DFT results

[HSE06] 3C-gallium phosphide, Ni substituting for Ga (Ni_Ga) (remark: this method missed its lab check on levels): emission width at 300 K (hole capture at charge -2) = 0.22 eV
[HSE06] ceria (CeO2) (Fm-3m), C interstitial (C_i) (remark: a lower state may be missing; this method missed its lab check on levels): emission width at 300 K (hole capture at charge +3) = 0.65 eV